First-principles data

Within LAK on r2SCAN geometries, a Zn atom (bonded to 4 O at 1.90 to 2.12 Å) in low-density amorphous structure of InGaZnO4 at 4.75 grams per cubic centimetre (defect-free, quenched sample 8) (remark: such values missed their lab check; a learned potential made the glass) is found to have a ⁶⁷Zn C_Q of 18.9 MHz.

Within HSE06 on r2SCAN geometries, a Zn atom (bonded to 4 O; 3.69 Å from the defect) at an O vacancy holding one H (charge +1; as H on metal; the missing O was bonded to 1 In and 3 Zn; nearest metals In at 1.9 Å, Zn at 2.0 Å, Zn at 2.0 Å, Zn at 2.3 Å and Zn at 3.4 Å) in amorphous In-Zn oxide (In:Zn = 1:3) (remark: such values missed their lab check; a learned potential made the glass; includes a lasting rearrangement of the glass) is found to have a ⁶⁷Zn C_Q of 30.3 MHz.